DFT results

Calculations on an O atom (bonded to 1 In, 1 Ga and 2 Zn; 3.55 Å from the defect) at an O vacancy holding two H (charge +2; as one H on metal and a hydroxyl; the missing O was bonded to 1 In, 1 Ga and 1 Zn; nearest metals Ga at 1.8 Å, In at 2.4 Å, Zn at 2.5 Å, Zn at 3.0 Å and Ga at 3.6 Å) in amorphous form of InGaZnO4 with DFT (r2SCAN) (remark: not checked against measurements; a learned potential made the glass; without the cell's charged background, about 0.2 eV higher per unit of positive charge; with the core hole its sign may differ) yield an initial-state O 1s binding-energy shift (relative to its element's mean in the defect-free film) of 0.73 eV and an initial-state O 1s binding-energy shift (relative to the same atom without the defect) of 0.13 eV.